DFT results

According to r²SCAN+U, Mn2HfO6 (P-31m) has a density of 6.91 g/cm3 and a decomposition energy (negative if stable) of -7 meV/atom.